formula & system & functional & remark & ground-state IAO charge of Si [e] \\
\hline
SiO2 on (001) silicon & Si atom (bonded to 4 Si at 2.38 to 2.47 Å; 0.9 Å into the Si from the interface) in a stack & HSE & one small model of the interface & -0.12 \\